First-principles data

DFT (r2SCAN) run on lanthanum fluoride in Pnma, No. 62 finished: orientationally averaged coefficient of linear thermal expansion αL at room temperature from fully quasiharmonic r²SCAN calculations = 9.5 ppm/°C, percentage of the positive CTE contribution offset by negative-Grüneisen modes at room temperature (r2SCAN) = 14 %; vs observed: LaF3 (hexagonal, P-3c1): linear thermal expansion coefficient = 17 10⁻⁶/K
DFT (r2SCAN) run on Co3Rh in C2/m, No. 12 finished: G = 72 GPa, E = 195 GPa
DFT (r2SCAN) run on B3Li2Si in R-3m, No. 166 finished: magnetization M = 0.00 μB per atom
DFT (r2SCAN) run on NiPt3W2 in C2/m, No. 12 (remark: the magnetic order is undecided) finished: magnetization M = 0.10 μB per atom
DFT (r2SCAN) run on AlCo3Si5 in C2/c, No. 15 finished: formation enthalpy = -0.38 eV per atom
r2SCAN+rVV10 run on Sc3TaC3 in C2/m (remark: the magnetic order is undecided) finished: magnetization M = 0.07 μB per atom
hybrid DFT (HSE06) run on Ca2Ga3HfO14Si2Y in C2, No. 5 finished: calculated minimum direct band gap = 5.87 eV, density = 4.86 g/cm^3, energy above the convex hull of competing phases = 23 meV/atom
DFT (r2SCAN) run on Co14Ni in P42/mnm, No. 136 finished: formation enthalpy = 0.06 eV per atom
RPBE run on CaNi5Pt42 in P-3m1, (0001) surface (remark: on the CaPt3 side of (0001), O next to Ca and Pt, H to Pt) finished: DFT-RPBE energy of side-by-side H2O dissociation products = -0.29 eV
r2SCAN+rVV10 run on m-tantalum trisulfide (20-3) surface finished: surface formation energy = 0.31 J/m2
DFT (r2SCAN) run on Nb6SbSi in Pm-3, No. 200 finished: density = 8.36 g/cm^3, energy above the convex hull of competing phases = 67 meV/atom, E_coh = 6.06 eV per atom, DOS at the Fermi level = 1.15 per eV per atom
r2SCAN+rVV10 run on CsLi3O10Si4 in C2/m, No. 12 finished: formation enthalpy = -2.85 eV per atom